Calculated properties

| Crystal | Symmetry | Case | Functional | Remark | Result |
|---|---|---|---|---|---|
| YAlIrO6 | P-31c | - | r²SCAN + spin-orbit coupling | - | magnetic anisotropy energy 8.0 meV per magnetic atom |
| FeRuPt6 | C2/m | - | r²SCAN + spin-orbit coupling | - | orbital moments (spins along [1 0.92 0.50], Fe) 0.078 μB; orbital moments (spins along [1 0.92 0.50], Ru) 0.049 μB; orbital moments (spins along [0.17 −0.72 1], Fe) 0.053 μB; orbital moments (spins along [0.17 −0.72 1], Ru) 0.066 μB |
| VCr2Ir5 | Immm | - | r2SCAN | - | field gradient's asymmetry (V) 0.18; quadrupole coupling size (V) 0.374 MHz; highest NQR line (V) 0.080 MHz |
| Mg3IrSn3 | P63/mmc | 193Ir Mössbauer spectrum | r2SCAN | - | quadrupole splitting (Ir) -0.85 mm/s; field gradient Vzz (Ir) -5.51 ×10²¹ V/m²; field gradient's asymmetry (Ir) 0.00 |
| Fe4O5F3 | P-1 | - | r2SCAN | - | Curie Weiss temperature -1040 K |
| K4P3 | Cmcm | - | r²SCAN + spin-orbit coupling | The undoped crystal's own electrons and holes change the coefficient by 10 μV/K or more up to 10²¹ per cm³ at 300 K, up to 10²¹ at 600 K and up to 10²¹ at 900 K, and the second set's often at heavier doping and lower temperature too. Those values, of which some even have their sign reversed, hang on the overlap, and on giving electrons and holes the same relaxation time. r2SCAN can close a real gap. HSE06 gives these bands no gap | undoped Seebeck coefficient (300 K) 2 μV/K; undoped Seebeck coefficient (600 K) 3 μV/K |
| Ba2V2Te2O11 | P21/m | using the r²SCAN-relaxed structure | G0W0@r²SCAN, plus r²SCAN's shift by spin-orbit coupling | - | calculated least direct gap 5.19 eV |
| CdSnxSi1−xP2 (x = 0.1) | I-42d | disordered solid solution | HSE06 | - | calculated gap bowing 0.39 eV |
| LaOsSi | P4/nmm | - | r2SCAN | - | quadrupole coupling size (Os) 342 MHz; highest NQR line (Os) 171 MHz |
| Ba3Pt2Zn4 | C2/m | - | r2SCAN | - | field gradient Vzz (Pt) 22.6 ×10²¹ V/m²; field gradient's asymmetry (Pt) 0.36 |
| MoMnIr2 | P4/mmm | 193Ir Mössbauer spectrum | r2SCAN | - | quadrupole splitting (Ir) 1.26 mm/s; field gradient Vzz (Ir) 7.35 ×10²¹ V/m²; field gradient's asymmetry (Ir) 0.84 |
| CaGeIrO5 | C2/c | - | r2SCAN | - | field gradient Vzz (Ir) 33.0 ×10²¹ V/m²; field gradient's asymmetry (Ir) 0.14; quadrupole coupling size (Ir) 650 MHz; highest NQR line (Ir) 326 MHz |
| K2CuIn3Se6 | C2/c | geometry optimized at the r²SCAN+rVV10 level | G0W0@HSE06 | - | calculated band gap 2.41 eV |
| K4MnNp3S8 | R-3m | - | HSE06 | - | calculated band gap 0.47 eV |
| SrLaMgTaO6 | Pc | Li-on-Mg substitution, defect formation energy minimized over growth conditions | r²SCAN with HSE06 band edges | further charges may be stable | formation energy with Fermi level at valence band top (charge +2) -0.24 eV |
| Y2TiPt2In3 | Amm2 | - | r2SCAN | - | field gradient Vzz (Pt) 22.9 ×10²¹ V/m²; field gradient's asymmetry (Pt) 0.40 |
| α-Ga2O3(0001) with an Yb overlayer | - | - | r2SCAN | - | interface energy -6.57 J/m² |
| HfO2 | Pca21 | Ni on Hf's site, in the growth that favours it most | r²SCAN with HSE06 band edges | further charges may be stable | formation energy with Fermi level in mid gap 0.02 eV |
| La3Si6N11 | P4bm | - | r2SCAN | signs depend on the cell's orientation | second-harmonic coefficient (d33) -1.81 pm/V |
| Bi3AuO6 | P2/m | - | r2SCAN | - | field gradient Vzz (Au) 18.6 ×10²¹ V/m²; field gradient's asymmetry (Au) 0.30; quadrupole coupling size (Au) 246 MHz; highest NQR line (Au) 125 MHz |
| TaO2(100) on CoSi2(111) | - | - | r²SCAN+rVV10 | the work of separation and contact potential missed their lab checks | contact potential -0.93 eV |
| ferberite (ferrous tungstate) | P2/c | at the r2SCAN+U geometry | B3LYP | - | calculated least direct gap 2.53 eV |
| EuMgPb | Pnma | - | r²SCAN+U | - | Curie Weiss temperature -29 K |
| NiIrSe4 | C2/m | - | r²SCAN+rVV10 | - | quadrupole coupling size (Ir) 189 MHz; highest NQR line (Ir) 96.8 MHz |